r²SCAN+rVV10 predicts that Sn2CaS4 (#65) has an ω_p,mid/ω_p,max (principal values) of 0.67, a solar-weighted absorptance of a planar surface of 58 %, a visible light transmission (VLT) at 10 nm film thickness of 66 %, a plasmonic figure of merit −ε′/ε″ at 633 nm of 0.00, a spectral reflectance at 633 nm of 29 % and a polarization contrast in reflectance at 633 nm of 20 points.

DFT-r2SCAN predicts that Al14Zn3Ta2Si (#166) has an ω_p,mid/ω_p,max (principal values) of 1, a solar-weighted absorptance of a planar surface of 22 %, a visible light transmission (VLT) at 10 nm film thickness of 10 %, a plasmonic figure of merit −ε′/ε″ at 633 nm of 0.76, a spectral reflectance at 633 nm of 77 % and a polarization contrast in reflectance at 633 nm of 3 points.

DFT-r2SCAN predicts that PtLu2Te (#166) has an ω_p,mid/ω_p,max (principal values) of 0.85, a solar-weighted absorptance of a planar surface of 55 %, a visible light transmission (VLT) at 10 nm film thickness of 59 %, a plasmonic figure of merit −ε′/ε″ at 532 nm of 0.00, a spectral reflectance at 532 nm of 25 % and a polarization contrast in reflectance at 532 nm of 1 points.

DFT-r2SCAN gives Pb3InCa4 (#229) an ω_p,mid/ω_p,max (principal values) of 1, a solar-weighted absorptance of a planar surface of 26 %, a visible light transmission (VLT) at 10 nm film thickness of 55 %, a plasmonic figure of merit −ε′/ε″ at 800 nm of 2.47, a spectral reflectance at 800 nm of 86 % and a polarization contrast in reflectance at 800 nm of 0 points.

r²SCAN+rVV10 predicts that LuTiN2 (P4/nmm) has an ω_p,mid/ω_p,max (principal values) of 1, a solar-weighted absorptance of a planar surface of 53 %, a visible light transmission (VLT) at 10 nm film thickness of 62 %, a plasmonic figure of merit −ε′/ε″ at 633 nm of 0.00, a spectral reflectance at 633 nm of 30 % and a polarization contrast in reflectance at 633 nm of 19 points.

DFT-r2SCAN predicts that Pd6SiSb2 (#189) has an ω_p,mid/ω_p,max (principal values) of 1, a solar-weighted absorptance of a planar surface of 41 %, a visible light transmission (VLT) at 10 nm film thickness of 20 %, a plasmonic figure of merit −ε′/ε″ at 532 nm of 0.35, a spectral reflectance at 532 nm of 60 % and a polarization contrast in reflectance at 532 nm of 2 points.

DFT-r2SCAN gives Al3La4 (#191) an ω_p,mid/ω_p,max (principal values) of 1, a solar-weighted absorptance of a planar surface of 32 %, a visible light transmission (VLT) at 10 nm film thickness of 16 %, a plasmonic figure of merit −ε′/ε″ at 350 nm of 0.76, a spectral reflectance at 350 nm of 59 % and a polarization contrast in reflectance at 350 nm of 8 points.

DFT-r2SCAN predicts that Be2MoC2 (#164) has an ω_p,mid/ω_p,max (principal values) of 1, a solar-weighted absorptance of a planar surface of 46 %, a visible light transmission (VLT) at 10 nm film thickness of 40 %, a plasmonic figure of merit −ε′/ε″ at 633 nm of 0.14, a spectral reflectance at 633 nm of 52 % and a polarization contrast in reflectance at 633 nm of 26 points.